CoRuSrO6 [P-31m] | DFT-PBEsol | crystallographic density Dx 4.938 g/cc | average nearest-neighbour interatomic distance 1.942 Å | a 5.066 Å | unit-cell parameter c 10.40 Å
NiFeAs [P-62m] | PBEsol+SOC (remark: not the ground state) | net magnetization 0.45 μ_B/atom
Al3RuHf2 [P63/mmc] | AM05 | electronic DOS in a window of about ±0.4 eV centered on the Fermi energy 0.757 states/eV per atom
Ruddlesden–Popper Nb2SrLi2O7 [I4/mmm], (001) in-plane biaxial strain of +1%, no out-of-plane cell relaxation | DFT-r2SCAN | E_strained − E_unstrained 2.821 meV/atom | mean in-plane stress (negative in compression) 4.223 GPa